Computed values

Task: estimate the HSE06 result for a carbon-on-oxygen substitution next to a lanthanum-on-hafnium substitution in monoclinic hafnium oxide [P2_1/c, monoclinic] (charge +2, spin 1/2, on the O site with 3 Hf at a mean 2.08 Å, about C1 symmetry, nucleus: O with 4 Hf at 2.10 to 2.23 Å, 2.65 Å from the atom with the most spin).
Answer: Np↑ − Np↓ in the atom's PAW sphere 0.012 electrons

Q: What does r2SCAN+rVV10 give for the band of the Si-O stretch of O bonded to Hf and Si (mixed with the Si-O stretch of OH bonded to Si; antisymmetric Hf-O stretch of O bonded to Hf and Si; the lower in wavenumber of 2 such; one mode per cell) at the reacting site after the step O-H* + O-HfCl3* → (O)2HfCl2* + HCl (earlier: HfCl4 binds at O-H and loses Cl as HCl) on a-SiO2 with 4.1 surface OH sites per nm² (1.5 nm² surface cell) (remark: not checked against measurements; one small patch, and a learned potential made the glass; the product may have lower forms)?
A: The per-cell infrared absorption intensity for light polarized normal to the surface is 2.0 km/mol.